Simulation summary

We ran HSE on ScInN2 (space group P4/nmm) and found that its E$_{f}$ is -0.92 eV/atom.